First-principles data

platinum nickel sulfide (Pt3NiS8) (R-3m, no. 166), biaxially strained by +0.8% in the (10-10) plane | r²SCAN+D3(BJ) | strain energy: 0.723 meV/atom | mean in-plane stress σ∥ (positive = tensile): 0.867 GPa
NbSn2Te3SSe2 (Cm) | HSE12s+SOC | D(E) averaged from about 0.2 eV below to about 0.2 eV above EF: 0.152 states/eV per atom
Li2ZnSiO4 (C2/m, no. 12) | MACE-MPA-0 (machine-learned potential) | frequency of the lowest Γ-point optical mode (negative values denote imaginary frequencies): 163.1 cm-1
Na3Ba3P2Bi (P-62m, no. 189), 3 GPa | hybrid DFT (HSE06) | electron effective mass m*: 0.29 m_0
Ag2MgZrSeS3 (Pm) | DFT (r2SCAN) | calculated electronic band gap: 1.29 eV
nickel silver tin antimonide (Ni3AgSn2Sb) (Cm, no. 8), 12 GPa | DFT (r2SCAN) | d_max from Ni to its first coordination shell: 2.733 Å | change in cell volume: -8.479 %
ScInSi2O7 (Imma, no. 74), biaxially strained by -3% in the (001) plane | HSE06+BSE | lowest direct exciton binding energy: 0.579 eV | n_BSE(589 nm): 2.029
YSc2Pb4 intermetallic (Immm, no. 71) | hybrid DFT (HSE06) | volume: 27.7 Å^3/atom